DFT results

chalcopyrite cadmium silicon diarsenide, +4.5% shear strain between [110] and [001] | DFT (PBEsol) (remark: without LO-TO splitting) | top optical phonon: 384 cm⁻¹
Hf3GeO8 (space group C2/m) | r2SCAN meta-GGA | lowest optical phonon at the zone centre (negative if imaginary): 68.79 cm⁻¹ | mean lattice thermal conductivity at 300 K: 10.08 W/(m K) | mean lattice thermal conductivity at 300 K with a single isotope of each element: 10.13 W/(m K)
orthorhombic AgBaPdSr (space group Amm2), -2% biaxial strain in the (001) plane | HSE06 hybrid DFT | density of states within about 0.2 eV of the Fermi level: 0.453 states/eV per atom | mean Fermi velocity: 5.590 10⁵ m/s | energy relative to the unstrained cell: 4.205 meV/atom | mean in-plane stress, positive in tension: -1.079 GPa
cubic SiV6W (space group Pm-3) | LDA (VWN) | density of states within about 0.2 eV of the Fermi level: 0.843 states/eV per atom
monoclinic Pb2SSe2Sn2Te (space group Cm) | PBE0-1/3 (remark: doubtful: it includes the strain energy of another functional's geometry) | energy of mixing from PbSnSeTe and PbSnSeS in the C2/m structure: -1.402 meV/atom
tetragonal HfS8Si2Ti (space group I-4m2), -1.5% uniaxial strain along [100] | HSE06 hybrid DFT | computed smallest direct gap: 2.034 eV
cubic NiScSn (space group F-43m) | PET-OMAD-S (machine-learned potential) | longitudinal speed of sound in a polycrystal: 4.721 km/s | transverse speed of sound in a polycrystal: 2.337 km/s | elastic Debye temperature: 293.9 K
tetragonal Ta3Tl (space group P4/mmm), at 1.5 GPa | HISS | volume: 18.6 Å³ per atom
rhombohedral CuEu2Zn (space group R3m) | rVV10 | energy of formation: -0.19 eV per atom
monoclinic AuGeTe4 (space group C2/m), +1.2% biaxial strain in the (010) plane | DFT (PBEsol) | volume: 26.2 Å³ per atom
monoclinic CaO7Ti2Zr (space group C2) | SOGGA (remark: doubtful: it includes the strain energy of another functional's geometry) | energy of formation: -3.20 eV per atom [experiment: CaO7Ti2Zr (zirconolite, C2/c): formation enthalpy -3713.8 kJ/mol (298.15 K, oxide melt solution calorimetry)]
Cs2Ga2Bi2O (space group C2/m) | revPBE0 | computed band gap: 1.28 eV
Cu2CdGeS2Se2 (space group Fmm2) | SCAN+rVV10 | volume: 21.0 Å³ per atom
monoclinic ordered Mg0.75Zn0.25O (space group C2/m), +1.5% biaxial strain in the (100) plane | HSEsol | computed smallest direct gap: 5.212 eV
rhombohedral Bi2GeSnTe5 (space group R3m), +2.4% uniaxial strain along [1-100], other dimensions held | rev-vdW-DF2 | computed smallest direct gap: 0.285 eV
NaLa2TlTe4 (space group P2/m) | r2SCAN meta-GGA (remark: without LO-TO splitting) | top optical phonon: 146 cm⁻¹
GeTe2 (space group Pbcn), +6.75% shear strain between [100] and [001] | DFT (PBEsol) | energy relative to the unstrained cell: 9.018 meV/atom | shear stress: 1.528 GPa
tetragonal Ca4Zn (space group I4/mmm), on the lattice of Sr4Zn | HSE06 hybrid DFT | computed band gap: 0.00 eV
monoclinic Al6Hf2Ti3Zr (space group C2/m) | rMS-RPBEl | density of states within about 0.4 eV of the Fermi level: 0.782 states/eV per atom | energy of mixing from HfTiAl2 and ZrTiAl2 in the P4/mmm structure: 0.346 meV/atom
orthorhombic stannous oxide (space group Pmn21) | HSE06 hybrid DFT | computed smallest direct gap: 2.777 eV [experiment: SnO (P4/nmm): smallest direct gap 2.5 eV]
trigonal HgMg3Se3Te (space group P3m1) | r²SCAN+rVV10 | energy of formation: -1.08 eV per atom
SrCdS2O8 (space group R-3) | RS-DDH | computed band gap: 8.25 eV
rhombohedral Cd3Mg2S3Se2 (space group R3m), +3% biaxial strain in the (0001) plane | HSE06 hybrid DFT | lattice constant a: 4.296 Å | lattice constant c: 50.06 Å | density: 3.985 g/cm³ | mean distance to the nearest neighbour: 2.557 Å | shortest distance from Se to its first shell of neighbours: 2.581 Å | longest distance from Se to its first shell of neighbours: 2.663 Å
I-Cu2WS4 (space group I-42m) | vdW-DF3-opt1 | volume: 20.4 Å³ per atom